DFT results

Sc at the Σ5 (310)[001] symmetric tilt grain boundary in fcc Cu, one solute atom per 0.81 nm² / PBEsol (remark: the same calculation in r2SCAN missed its lab check) / impurity segregation energy from substitutional solution in bulk copper, energetically most favourable site (negative if bound): -1.42 eV